## amorphous SiO2 with 4.1 OH per nm², carrying the product of O-H* + Mo(PhEt)2 → O-Mo(PhEt)(PhEt·H)*, H2 adsorbed, 1.45 nm² cell, gas at 10 Pa
transition-state theory on rev-vdW-DF2//r2SCAN+rVV10 results
remark: not checked against measurements; one patch of a glass that a learned potential made; the precursor's own reaction is doubtful; the slab has a lower form
log10(equilibrium coverage) of the molecularly adsorbed species at 250 °C, as a fraction of sites and with reactions neglected: -7.8

## clean W(110) surface, Hf(NO3)4 adsorbed on a full inhibitor layer of (dimethylamino)trimethylsilane (bound by SiMe3(NMe2) → SiC5H14N* + ½ H2; 2.0 per nm²), 1.48 nm² cell, gas at 10 Pa
transition-state theory on r2SCAN+rVV10 results
remark: not checked against measurements; the adsorbed precursor is ionized, so this holds only at about one per cell; with estimated vibrations
log10(equilibrium coverage) of the molecularly adsorbed species at 250 °C, as a fraction of sites and with reactions neglected: -4.0

## non-crystalline Si3N4 with 4.3 surface NH2 and 4.3 surface NH per square nanometer, tetrakis(dimethylamido)hafnium adsorbed on a full inhibitor layer of benzotriazole (bound by benzotriazole + NH2* → C6H4N3* + NH3; 3.4 per nm²), 1.16 nm² cell, gas at 10 Pa
transition-state theory on ωB97M-V//r2SCAN+rVV10 results
remark: not checked against measurements; one patch of a glass that a learned potential made; the slab has a lower form; with estimated vibrations
log10(equilibrium coverage) of the molecularly adsorbed species at 250 °C, as a fraction of sites and with reactions neglected: -7.9

## clean Ru(0001) surface, pinacolborane adsorbed, 1.01 nm² cell, gas at 10 Pa
transition-state theory on r2SCAN+rVV10 results
log10(equilibrium coverage) of the molecularly adsorbed species at 250 °C, as a fraction of sites and with reactions neglected: -5.7

## amorphous Al2O3 with 7.2 OH per 100 Å² of surface, Mo(CO)6 adsorbed on a full inhibitor layer of iodoethane (bound by EtI + H* → C2H5* + HI; 4.5 per nm²), 1.11 nm² cell, gas at 10 Pa
transition-state theory on r2SCAN+rVV10 results
remark: not checked against measurements; one patch of a glass that a learned potential made; the slab has a lower form; with estimated vibrations
log10(equilibrium coverage) of the molecularly adsorbed species at 250 °C, as a fraction of sites and with reactions neglected: -7.3

## bare TiN(100), acetylacetone (enol) adsorbed, 1.16 nm² cell, gas at 10 Pa
transition-state theory on r2SCAN+rVV10 results
remark: not checked against measurements
log10(equilibrium coverage) of the molecularly adsorbed species at 250 °C, as a fraction of sites and with reactions neglected: 0.0

## clean Cu(111) surface, dichlorobis(cyclopentadienyl)hafnium adsorbed on a full inhibitor layer of aniline (bound by aniline → C6H6N* + ½ H2; 5.4 per nm²), less one molecule per cell,, 1.48 nm² cell, gas at 10 Pa
transition-state theory on rev-vdW-DF2//r2SCAN+rVV10 results
remark: not checked against measurements; with estimated vibrations
log10(equilibrium coverage) of the molecularly adsorbed species at 250 °C, as a fraction of sites and with reactions neglected: -9.0

## amorphous HfO2 with 6.7 OH per nm², tetrakis(tert-butoxo)hafnium adsorbed on a full inhibitor layer of (dimethylamino)trimethylsilane (bound by SiMe3(NMe2) + H* → SiC3H9* + C2H7N; 2.5 per nm²), less one molecule per cell,, 1.19 nm² cell, gas at 10 Pa
transition-state theory on optB88-vdW//r2SCAN+rVV10 results
remark: not checked against measurements; crowded by its periodic images; one patch of a glass that a learned potential made; with estimated vibrations
log10(equilibrium coverage) of the molecularly adsorbed species at 250 °C, as a fraction of sites and with reactions neglected: -1.6